Q: What does DFT-PBE give for Be4BO4N (Cmc21)?
A: The ρ is 3.06 g cm⁻³ and the cohesive energy is 6.26 eV atom⁻¹.

Q: What does DFT-r2SCAN give for SrCd(CO3)2 (R-3)?
A: The atomic volume is 12.9 Å^3/atom.

Task: estimate the vdW-DF3-opt2 result for HoAu4Zn2 (I4/mmm).
Answer: ρ 14.32 g cm⁻³, decomposition energy (negative if stable) -3 meV atom⁻¹ and DOS at the Fermi level 0.42 per eV per atom

Q: What does a learned potential, which relaxed it where DFT didn't give for LaFeMoO6 (P21/m)?
A: The V (MLIP-relaxed) is 12.86 Å^3/atom, the formation energy after relaxation with a machine-learned potential only is -2.498 eV atom⁻¹ and the MLIP hull distance at the MLIP-optimized geometry is 55 meV atom⁻¹.

Task: estimate the DFT-r2SCAN result for KMn2SbO (I4mm).
Answer: total magnetic moment per atom 0.00 μB/atom

Q: What does DFT-r2SCAN give for W2CoNiSi2 (P21/m)?
A: The bulk modulus B0 is 297 GPa.

Task: estimate the r2SCAN+rVV10 result for Rb2Pt3Se4 (R-3m).
Answer: total magnetic moment per atom 0.00 μB/atom

Task: estimate the DFT-HSE06 result for LuInTe2 (P63/mmc).
Answer: calculated band gap 0.00 eV